First-principles data

With DFT-HSE06, we obtain for the (100) surface plane of Au<sub>2</sub>Cu<sub>2</sub>SnSb (space group I4mm) (6.2-Å-thick slab) (remark: doubtful: it includes the strain energy of another functional's geometry) a surface energy of 0.77 J/m2.